Computed values

At the DFT-r2SCAN level, Nb36IrSi23 [Pmm2] shows a bulk modulus B_0 of 205 GPa.
At the DFT-r2SCAN level, ScPd2Zn [I4/mmm] shows a bulk modulus B_0 of 140 GPa.
According to DFT-r2SCAN, Hf3Zn11 [Immm] has a bulk modulus B_0 of 118 GPa.
According to DFT-r2SCAN, SrGe4O9 [P321] has a bulk modulus B_0 of 100 GPa.
According to r2SCAN+rVV10, Hf2Hg [I4/mmm] has a bulk modulus B_0 of 127 GPa.
According to DFT-r2SCAN, La4WSi5O18 [P1] has a bulk modulus B_0 of 77 GPa.
According to DFT-r2SCAN, Ba3Ga3NbSi2O14 [P321] has a bulk modulus B_0 of 99 GPa.
According to DFT-r2SCAN, Sc2Zr3Ge4 [P21/c] has a bulk modulus B_0 of 112 GPa.
According to DFT-r2SCAN, Sc8OsV7O32 [C2] has a bulk modulus B_0 of 162 GPa.
According to r2SCAN+rVV10, ScAlCO [P63mc] has a bulk modulus B_0 of 188 GPa.
Experimentally, WO3 (P21/c) has a bulk modulus of 27 GPa. According to r2SCAN+rVV10, WO3 [R3c] has a bulk modulus B_0 of 47 GPa.
According to r2SCAN+U, MnTe2O5 [P42/nbc] has a bulk modulus B_0 of 54 GPa.